First-principles data

tetragonal (P42/nmc) ZrO2 with Cr on 12.5% of the cation sites and compensating vacancies on 3.12% of the O sites, stress-free, one quasi-random Zr28Cr4O62 cell by HSE06 on r2SCAN+rVV10 geometries (remark: the same calculation in r2SCAN+rVV10 missed its lab check; the tetragonal cell is distorted, and is tetragonal only on average) => energy relative to the polar Pca21 phase -12.5 meV per formula unit
Zr substituting for Mo adjacent to V_Te in free-standing monolayer 2H-MoTe2 by dielectric-dependent range-separated hybrid r2SCAN (remark: such values missed their lab check) => transition level above valence band (+1/0) 0.13 eV, transition level below conduction band (+1/0) 1.78 eV, transition level relative to the vacuum level (+1/0) -5.27 eV, transition level above valence band (0/-1) 0.75 eV, transition level below conduction band (0/-1) 1.15 eV, transition level relative to the vacuum level (0/-1) -4.65 eV
the gas-phase dissociative electron attachment e⁻ + SiHFClBr → SiHClBr + F⁻ by ωB97M-V//ωB97X-D3(BJ) (remark: not checked against measurements) => thermochemical threshold energy at 0 K 3.26 eV
low-density amorphous structure of InGaZnO4 at 5.53 grams per cubic centimetre, O atom (bonded to 1 In and 3 Zn; 3.38 Å from the defect) at an O vacancy holding one H (charge +1; as H on metal; the missing O was bonded to 2 In and 1 Zn; nearest metals In at 2.1 Å, In at 2.1 Å, Zn at 2.7 Å, Zn at 3.6 Å and Zn at 3.6 Å) by HSE06 on r2SCAN geometries (remark: such values missed their lab check; a learned potential made the glass; the sign means little, as η is near 1) => quadrupole coupling C_Q of ¹⁷O 2.92 MHz
Co/Si-terminated CoSi(100) with adsorbed CH3CHCHC(CH3)O by rev-vdW-DF2 => zero-point energy change on adsorption 0.01 eV, net Bader charge on the adsorbate -0.71 e, work function change on adsorption (one adsorbate per 1.17 nm²) -0.62 eV, highest harmonic wavenumber of the adsorbate 3064 cm-1
gas-phase dissociative ionization e⁻ + AlCl2(NHMe) → AlCl(NHMe) + Cl⁺ + 2 e⁻ by B2GP-PLYP-D3(BJ)//ωB97X-D3(BJ) (remark: not checked against measurements) => thermochemical threshold energy at 0 K 17.92 eV
FeSi-type RuSi (space group P213), H on Si's site by DD-RSH-CAM (remark: this charge state isn't settled) => distance from the H atom to its nearest neighbour, Ru (charge -2) 1.80 Å, displacement of the H atom from the lattice site (charge -2) 1.00 Å, distance from the H atom to its nearest neighbour, Ru (charge -3) 1.82 Å, displacement of the H atom from the lattice site (charge -3) 1.03 Å
gas-phase reaction Zn(NiPr2)2 → ZnH(NiPr2) + iPrN=CMe2 by PBE0-D3(BJ) => magnitude of the transition state's imaginary frequency 695 cm-1, C-H distance in the transition state (breaking bond) 1.618 Å, Zn-N distance in the transition state (breaking bond) 2.030 Å, Zn-H distance in the transition state (forming bond) 1.696 Å
Ir (space group Fm-3m), W on Ir's site at the top of the slip by 1/6[11-2] on (111) by r2SCAN => Bader charge of W (on the site nearest the fault plane) 1.34 e, distance from W to its nearest atom (on the site nearest the fault plane) 2.662 Å, Bader charge of W (far from the fault) 1.36 e, distance from W to its nearest atom (far from the fault) 2.699 Å, relaxation volume (far from the fault) 1.3 Å³
m-ZrO2, V_O–N_O pair, charge +1, on the O site with 3 Zr at 2.05 to 2.16 Å and the O site with 4 Zr at 2.15 to 2.27 Å, atom: Zr with 5 O at 2.06 to 2.27 Å and 1 N at 2.08 Å, 2.1 Å from the defect by r2SCAN => Bader charge of Zr (ground state) 2.56 e, change in the Bader charge of Zr (from the perfect crystal) -0.10 e
the reaction Si3H8* → SiH3SiH2SiH2* + H* on Si-terminated ZrSi2(021) (axes c < a < b) by r2SCAN+rVV10//rev-vdW-DF2 (remark: the same calculation in rev-vdW-DF2 missed its lab check) => energy of the transition state relative to the gas-phase reactant -0.61 eV
tetragonal (P42/nmc) Hf0.5Zr0.5O2 with uncompensated vacancies on 3.12% of the O sites, clamped to the polar phase's (111) plane at +2% biaxial strain, in its own lowest orientation, one quasi-random Hf16Zr16O62 cell by PBEsol (remark: not checked against measurements; the tetragonal cell is distorted, and is tetragonal only on average; the atoms moved further after the cell was relaxed, which leaves some stress) => mean optical permittivity 5.82